Formula	Space group	Case	Method	Remark	Shortest Fe–Se separation, defect charge 0 [Å]	Δr(Fe) from the lattice site, q = 0 [Å]	Shortest Fe–Se separation, defect charge -1 [Å]	Δr(Fe) from the lattice site, q = -1 [Å]	Shortest Fe–Se separation, defect charge -2 [Å]	Δr(Fe) from the lattice site, q = -2 [Å]
2H-WSe2	P63/mmc	Fe on W's site	DD-RSH-CAM	this charge state isn't settled	2.54	0.03	2.54	0.07	2.52	0.04